Calculated properties

Crystal	Symmetry	Method	Calculated band gap [eV]
niobium vanadium nitride (Nb3V2N6)	P63/mcm	DFT-r2SCAN	0.00
AgCu2AsO4	I-42m	r2SCAN+rVV10	0.00